{"formula": "c-boron nitride", "case": "B monovacancy complexed with a N monovacancy, charge +2, spin 1, about C3v symmetry, nucleus: B with 4 N at 1.53 to 1.58 Å, 1.53 Å from the atom with the most spin, mean of 3 alike", "xc": "PBEsol on HSE06 geometries", "¹¹B Fermi contact term A_iso [MHz]": -5.91, "axial part b of the boron-11 hyperfine tensor (where A∥ = a + 2b) [MHz]": 0.99, "net spin within the atom's Voronoi cell [electrons]": -0.002}